Simulation summary

Formula; Case; Theory; Quadrupole coupling eQVzz/h of ⁷⁵As [MHz]; Net spin on the atom (in its Voronoi cell) [electrons]
gallium(III) arsenide; As_Ga, charge +1, spin 1/2, about Td symmetry, nucleus: As with 3 Ga at 2.47 to 2.48 Å and 1 As at 2.54 Å, with the most spin, mean of 4 alike; DD-PBE0 on HSE06 geometries; 123; 0.151